Computed values

With r2SCAN with HSE06 band edges, we obtain for Mo on the Mg site in tetragonal strontium magnesium molybdate (remark: further charges may be stable) an E_ZPL (hole capture, initial charge +3) of 2.97 eV, a lattice reorganization energy λ (h⁺ capture, initial q = +3) of 1.12 eV, a mean phonon energy of the q → q + 1 hole-capture transition with q = +3 of 73 meV, a lower bound on the Huang–Rhys factor S for hole capture in charge state +3 of 15.3, a classical barrier for nonradiative hole capture in charge state +3 of 0.76 eV and a vertical emission energy for radiative hole capture by the +3 state of 1.85 eV.

Calculations on a Mg atom occupying a Sc lattice site in YSc3O6 (Ia-3) with r2SCAN with HSE06 band edges yield a ZPL position for electron capture by a center of charge 0 of 4.34 eV, a lattice relaxation energy for electron capture by the 0 charge state of 1.12 eV, a ⟨ħω⟩ (e⁻ capture, initial q = 0) of 56 meV, a lower-bound Huang-Rhys factor for capture of an electron by the defect with charge 0 of 19.9, a classical nonradiative multiphonon (NMP) barrier for electron capture in charge state 0 of 2.33 eV and a luminescence band maximum for radiative capture of an electron by the defect with charge 0 of 3.23 eV.

With r2SCAN with HSE06 band edges, we obtain for Cl on S's site in tetragonal SiS2 (I-42d) an E_ZPL (hole capture, initial charge 0) of 2.65 eV, a lattice reorganization energy λ (h⁺ capture, initial q = 0) of 1.10 eV, a mean phonon energy of the q → q + 1 hole-capture transition with q = 0 of 30 meV, a lower bound on the Huang–Rhys factor S for hole capture in charge state 0 of 36.9, a classical barrier for nonradiative hole capture in charge state 0 of 0.55 eV and a vertical emission energy for radiative hole capture by the 0 state of 1.55 eV.

Calculations on Mg vacancy in MgZn3Se4 (I-42m) with r2SCAN with HSE06 band edges (remark: further charges may be stable) yield a ZPL position for electron capture by a center of charge -1 of 1.38 eV, a lattice relaxation energy for electron capture by the -1 charge state of 0.43 eV, a ⟨ħω⟩ (e⁻ capture, initial q = -1) of 18 meV, a lower-bound Huang-Rhys factor for capture of an electron by the defect with charge -1 of 23.3, a classical nonradiative multiphonon (NMP) barrier for electron capture in charge state -1 of 0.53 eV and a luminescence band maximum for radiative capture of an electron by the defect with charge -1 of 0.95 eV.

Calculations on a Fe interstitial defect in tetragonal PTO with hybrid DFT (HSE06) (remark: further charges may be stable) yield a ZPL position for electron capture by a center of charge +3 of 1.76 eV, a lattice relaxation energy for electron capture by the +3 charge state of 0.77 eV, a ⟨ħω⟩ (e⁻ capture, initial q = +3) of 72 meV, a lower-bound Huang-Rhys factor for capture of an electron by the defect with charge +3 of 10.7, a classical nonradiative multiphonon (NMP) barrier for electron capture in charge state +3 of 0.32 eV and a luminescence band maximum for radiative capture of an electron by the defect with charge +3 of 0.99 eV.

Calculations on Se on Cd's site in Cd4ZnSe5 (R3m) (site 3a at 0 0 0.4) with r2SCAN+rVV10 with HSE06 band edges yield a ZPL position for electron capture by a center of charge +1 of 1.12 eV, a lattice relaxation energy for electron capture by the +1 charge state of 0.57 eV, a ⟨ħω⟩ (e⁻ capture, initial q = +1) of 19 meV, a classical nonradiative multiphonon (NMP) barrier for electron capture in charge state +1 of 0.14 eV, a luminescence band maximum for radiative capture of an electron by the defect with charge +1 of 0.56 eV and a 300 K emission peak width (FWHM) for capture of a CBM electron by the +1 charge state of 0.41 eV.

Calculations on a Se atom occupying a Cl lattice site in WO2Cl2 (tungsten(VI) dichloride dioxide) (Pmc21) with r2SCAN+rVV10 with HSE06 band edges (remark: further charges may be stable) yield an E_ZPL (hole capture, initial charge -1) of 2.28 eV, a lattice reorganization energy λ (h⁺ capture, initial q = -1) of 0.75 eV, a mean phonon energy of the q → q + 1 hole-capture transition with q = -1 of 50 meV, a lower bound on the Huang–Rhys factor S for hole capture in charge state -1 of 14.9, a classical barrier for nonradiative hole capture in charge state -1 of 0.78 eV and a vertical emission energy for radiative hole capture by the -1 state of 1.53 eV.

With r2SCAN with HSE06 band edges, we obtain for an Al atom occupying a Mg lattice site in Mg2SeS (R-3m) an E_ZPL (hole capture, initial charge 0) of 2.66 eV, a lattice reorganization energy λ (h⁺ capture, initial q = 0) of 0.60 eV, a mean phonon energy of the q → q + 1 hole-capture transition with q = 0 of 30 meV, a lower bound on the Huang–Rhys factor S for hole capture in charge state 0 of 20.2, a classical barrier for nonradiative hole capture in charge state 0 of 1.76 eV and a vertical emission energy for radiative hole capture by the 0 state of 2.06 eV.

Calculations on a Cu interstitial defect in MoO3 (molybdenum(VI) oxide) (P63/m) with r2SCAN with HSE06 band edges (remark: further charges may be stable) yield a ZPL position for electron capture by a center of charge +2 of 2.90 eV, a lattice relaxation energy for electron capture by the +2 charge state of 0.52 eV, a ⟨ħω⟩ (e⁻ capture, initial q = +2) of 86 meV, a lower-bound Huang-Rhys factor for capture of an electron by the defect with charge +2 of 6.1, a classical nonradiative multiphonon (NMP) barrier for electron capture in charge state +2 of 2.72 eV and a luminescence band maximum for radiative capture of an electron by the defect with charge +2 of 2.38 eV.

With r2SCAN with HSE06 band edges, we obtain for a missing N atom in Hf3N4 (hafnium(IV) nitride) (C2/m) (Wyck. 4i, x/a = 0.15, y/b = 0, z/c = 0.34) (remark: further charges may be stable) an E_ZPL (hole capture, initial charge +2) of 1.23 eV, a lattice reorganization energy λ (h⁺ capture, initial q = +2) of 0.49 eV, a mean phonon energy of the q → q + 1 hole-capture transition with q = +2 of 47 meV, a lower bound on the Huang–Rhys factor S for hole capture in charge state +2 of 10.4, a classical barrier for nonradiative hole capture in charge state +2 of 0.27 eV and a vertical emission energy for radiative hole capture by the +2 state of 0.73 eV.

Calculations on La on Ti's site in tetragonal BaTiO3 (P4mm) with r2SCAN with HSE06 band edges (remark: further charges may be stable; By its imaginary polar vibration the perfect crystal would distort at 0 K, and these numbers are for the undistorted form) yield a ZPL position for electron capture by a center of charge 0 of 2.90 eV, a lattice relaxation energy for electron capture by the 0 charge state of 1.08 eV, a ⟨ħω⟩ (e⁻ capture, initial q = 0) of 56 meV, a lower-bound Huang-Rhys factor for capture of an electron by the defect with charge 0 of 19.4, a classical nonradiative multiphonon (NMP) barrier for electron capture in charge state 0 of 0.76 eV and a luminescence band maximum for radiative capture of an electron by the defect with charge 0 of 1.82 eV.

Calculations on a missing Si atom in SiC (silicon carbide) (P3m1) (Wyckoff site 1b, x = 1/3, y = 2/3, z = 0.2) with r2SCAN with HSE06 band edges yield an E_ZPL (hole capture, initial charge +1) of 1.37 eV, a lattice reorganization energy λ (h⁺ capture, initial q = +1) of 0.29 eV, a mean phonon energy of the q → q + 1 hole-capture transition with q = +1 of 94 meV, a lower bound on the Huang–Rhys factor S for hole capture in charge state +1 of 3.1, a classical barrier for nonradiative hole capture in charge state +1 of 0.99 eV and a vertical emission energy for radiative hole capture by the +1 state of 1.08 eV.